Calculated properties

AgAuPd (No. 5), (100) face, t_film = 9.2 Å by optB88-vdW (remark: doubtful) → electronic DOS in a window of about ±0.2 eV centered on the Fermi energy 0.381 states/eV per atom
Hg2SiTe4 (No. 121), (101) face, t_film = 11.1 Å by PET-MAD-S 1.6 (machine-learned potential) → E_surf 0.2 J/m^2
La5NS4 (No. 166), (11-20) face, t_film = 6.0 Å by HSE06 hybrid DFT (remark: doubtful: it includes the strain energy of another functional's geometry) → E_surf 1.0 J/m^2
Nb2TaZr (No. 123) by DFT-LDA → electronic DOS in a window of about ±0.4 eV centered on the Fermi energy 1.453 states/eV per atom